Computed values

Mn3CuAl4 (space group Pmmm) by DFT-r2SCAN => E_form -0.3 eV/atom
HfZr2Ni2 (space group P4/mbm) by DFT-r2SCAN => E_form -0.3 eV/atom
LiNbPt6 (space group P4/mmm) by DFT-r2SCAN => E_form -0.6 eV/atom
C13H14BN3O (space group P1) by r²SCAN+rVV10 => E_form -0.1 eV/atom